Simulation summary

Crystal	Symmetry	Theory	Remark	Result
Cd4Zn2Se3STe2	C2	r2SCAN	-	hole mass (harmonic mean over directions) 0.247 m_e; highest zone-centre vibration of the computed cell 261.4 cm⁻¹; energy of mixing from Cd2ZnS2Te and Cd2ZnSe2Te in the Imm2 structure 1.450 meV/atom
YLuNb2O8	No. 82	WC	-	hole mass (harmonic mean over directions) 1.853 m_e
CrGaNbVO8	No. 8	HLE17	doubtful	hole mass (harmonic mean over directions) 4.679 m_e
LiSrP	No. 129	LDA	-	hole mass (harmonic mean over directions) 0.264 m_e; shear modulus (Hill average) 36.74 GPa; Young's modulus (Hill average) 89.58 GPa; elastic constant C11 111.5 GPa; elastic constant C12 21.04 GPa
defect chalcopyrite magnesium gallium selenide	-	vdW-DF3-opt2	-	hole mass (harmonic mean over directions) 0.368 m_e
Al3GaP2Sb2	C2	PBEsol	-	hole mass (harmonic mean over directions) 0.251 m_e; shear modulus (Hill average) 37.21 GPa; Young's modulus (Hill average) 94.37 GPa; highest zone-centre vibration of the computed cell 420.6 cm⁻¹; energy of mixing from Al2PSb and Ga2PSb in the I-42d structure 2.595 meV/atom; Poisson's ratio (Hill average) 0.268
CaMgSe2	No. 12	TASK	-	hole mass (harmonic mean over directions) 0.527 m_e
CaCdSi2N4	No. 82	PBEsol+U	-	hole mass (harmonic mean over directions) 1.263 m_e
chalcopyrite BeGeN2	-	HLE16	-	hole mass (harmonic mean over directions) 0.605 m_e
Mg4Hg2TeS5	No. 1	r2SCAN	-	hole mass (harmonic mean over directions) 0.515 m_e; highest zone-centre vibration of the computed cell 360.8 cm⁻¹; energy of mixing from Mg2HgTe3 and Mg2HgS3 in the Cc structure 27.69 meV/atom
In2GaTeSe2	No. 156	TASK	-	hole mass (harmonic mean over directions) 0.354 m_e
Ba2AlInO5	No. 42	PBEsol	-	hole mass (harmonic mean over directions) 2.281 m_e; highest zone-centre vibration of the computed cell 791.2 cm⁻¹
KNa2AuSe2	No. 58	HSE06	doubtful	hole mass (harmonic mean over directions) 1.283 m_e
B4P2AsSb	R3m	PBEsol	doubtful: the gap is so narrow that the bands may be inverted	hole mass (harmonic mean over directions) 0.296 m_e
ZrSi2C3	No. 44	PBEsol	doubtful: the gap is so narrow that the bands may be inverted	hole mass (harmonic mean over directions) 0.790 m_e
B7P3As2Sb2	No. 160	r2SCAN	-	hole mass (harmonic mean over directions) 0.332 m_e
Li3TaSSe3	R3m	SG4	doubtful	hole mass (harmonic mean over directions) 1.699 m_e
SrNa2SiSSe3	No. 8	r2SCAN	-	hole mass (harmonic mean over directions) 0.874 m_e
Na3Li2I5	Imm2	PBEsol	doubtful	hole mass (harmonic mean over directions) 0.965 m_e
Ti2Rh2BiAs	No. 115	PBEsol	-	hole mass (harmonic mean over directions) 0.597 m_e; shear modulus (Hill average) 51.76 GPa; Young's modulus (Hill average) 139.6 GPa; elastic constant C11 227.6 GPa; elastic constant C12 109.5 GPa
LiCu2VSe4	P-42m	mBEEF	doubtful	hole mass (harmonic mean over directions) 0.725 m_e
BeZnS2	No. 122	mBEEF	-	hole mass (harmonic mean over directions) 0.644 m_e
NaHgSbTe4	No. 82	HSE06	doubtful	hole mass (harmonic mean over directions) 0.736 m_e
Mo2SSe2Te	No. 6	rVV10	-	hole mass (harmonic mean over directions) 1.062 m_e; shear modulus (Hill average) 28.94 GPa; Young's modulus (Hill average) 72.09 GPa; Poisson's ratio (Hill average) 0.246
B2NP	No. 31	r2SCAN	-	hole mass (harmonic mean over directions) 0.352 m_e
Ba4AsBiO	No. 107	r2SCAN	-	hole mass (harmonic mean over directions) 0.306 m_e
Sr4Au2AsP	No. 10	r2SCAN	doubtful	hole mass (harmonic mean over directions) 0.719 m_e
CsRbLi2SnSe4	No. 3	PBEsol	-	hole mass (harmonic mean over directions) 1.143 m_e; shear modulus (Hill average) 8.52 GPa; Young's modulus (Hill average) 21.52 GPa; Poisson's ratio (Hill average) 0.263; longitudinal speed of sound in a polycrystal 2.538 km/s
Na4Li2PSb	Amm2	PBEsol	-	hole mass (harmonic mean over directions) 0.608 m_e; shear modulus (Hill average) 13.62 GPa; Young's modulus (Hill average) 34.11 GPa; Poisson's ratio (Hill average) 0.252; longitudinal speed of sound in a polycrystal 4.250 km/s
HfSn2GeO8	No. 10	r2SCAN	-	hole mass (harmonic mean over directions) 1.633 m_e
Ca2MoO5	No. 5	SCAN	doubtful	hole mass (harmonic mean over directions) 2.394 m_e
LiBC4As4	P-43m	LDA	-	hole mass (harmonic mean over directions) 2.314 m_e